{"compound": "Hf2WB6", "space_group": "P6/mmm", "method": "r²SCAN", "magnitude of the W spin magnetic moment with spin-orbit coupling [μB]": 0.30, "net spin moment with SOC [μB per formula unit]": 0.47}
{"compound": "Ta2FeCo", "space_group": "Amm2, orthorhombic", "method": "r²SCAN", "magnitude of the Fe spin magnetic moment with spin-orbit coupling [μB]": 0.58, "magnitude of the Co spin magnetic moment with spin-orbit coupling [μB]": 0.66, "net spin moment with SOC [μB per formula unit]": 0.11}
{"compound": "FrCdCmTe3", "space_group": "Cmcm, orthorhombic", "method": "r2SCAN+rVV10", "size of the spin moment μ_S per curium atom with spin-orbit interaction included [μB]": 6.68}
{"compound": "GdPt2Si", "space_group": "Pnma", "method": "r²SCAN", "magnitude of the Gd spin magnetic moment with spin-orbit coupling [μB]": 7.02, "net spin moment with SOC [μB per formula unit]": 7.17}
{"compound": "V2W", "space_group": "P-3m1, trigonal", "method": "r²SCAN", "magnitude of the V spin magnetic moment with spin-orbit coupling [μB]": 0.11, "net spin moment with SOC [μB per formula unit]": 0.23}
{"compound": "Ti8Ta2Rh", "space_group": "C2/m, monoclinic", "method": "r²SCAN", "magnitude of the Ti spin magnetic moment with spin-orbit coupling [μB]": 0.28}
{"compound": "Ac2CoMnO6", "space_group": "Fm-3m, cubic", "method": "r2SCAN+U", "magnitude of the Co spin magnetic moment with spin-orbit coupling [μB]": 2.50, "magnitude of the Mn spin magnetic moment with spin-orbit coupling [μB]": 2.78, "net spin moment with SOC [μB per formula unit]": 6.00}
{"compound": "Pu2Rh3As", "space_group": "R-3m", "method": "r²SCAN", "magnitude of the Pu spin magnetic moment with spin-orbit coupling [μB]": 4.31}
{"compound": "Tl5V3Cl12", "space_group": "P-62m, hexagonal", "method": "r2SCAN+U+rVV10", "magnitude of the V spin magnetic moment with spin-orbit coupling [μB]": 2.28, "net spin moment with SOC [μB per formula unit]": 7.99}
{"compound": "V2Ni5Pt5", "space_group": "C2/m", "method": "r²SCAN", "magnitude of the V spin magnetic moment with spin-orbit coupling [μB]": 0.69, "net spin moment with SOC [μB per formula unit]": 0.92}
{"compound": "K3InNp2S6", "space_group": "C2/m, monoclinic", "method": "r2SCAN+rVV10", "magnitude of the Np spin magnetic moment with spin-orbit coupling [μB]": 3.45, "net spin moment with SOC [μB per formula unit]": 7.74}
{"compound": "Tl2CuHgBr6", "space_group": "C2/m, monoclinic", "method": "r2SCAN+U+rVV10", "magnitude of the Cu spin magnetic moment with spin-orbit coupling [μB]": 0.44}